[MS-PBEl] Pd3AuCu (space group C2/c), (001) surface, 6.7 Å film: near-Fermi-level density of states (DOS, window half-width ≈ 0.2 eV) = 1.207 states/eV per atom
[LDA] silver sulfide AgS₂ (space group #205), (0 0 1) face, 9.2 Å film: near-Fermi-level density of states (DOS, window half-width ≈ 0.2 eV) = 0.577 states/eV per atom
[r2SCAN] V-Al compound V₄Al₅ (space group #139), (0 0 1) face, 3.5 Å film: near-Fermi-level density of states (DOS, window half-width ≈ 0.2 eV) = 1.052 states/eV per atom
[r2SCAN] Nb3Rh7 (space group C2/m), (100) surface, 20.6 Å film: near-Fermi-level density of states (DOS, window half-width ≈ 0.2 eV) = 0.679 states/eV per atom
[vdW-DF3-opt1] Mg-Sc-Cu-Ga compound MgScCu₂Ga₂ (space group #164), (112̄0) face, 4.2 Å film: near-Fermi-level density of states (DOS, window half-width ≈ 0.2 eV) = 0.670 states/eV per atom
[HSE06] Pt-Cu compound PtCu₃ (space group #194), (0001) face, 8.4 Å film: near-Fermi-level density of states (DOS, window half-width ≈ 0.2 eV) = 0.251 states/eV per atom
[TM] HfZrGe2 (space group Pmc21), (110) surface, 9.4 Å film: near-Fermi-level density of states (DOS, window half-width ≈ 0.2 eV) = 0.606 states/eV per atom
[PBEsol+D3(BJ)] GeSeTe (space group #12), atomically thin sheet, 1 layer: near-Fermi-level density of states (DOS, window half-width ≈ 0.2 eV) = 0.386 states/eV per atom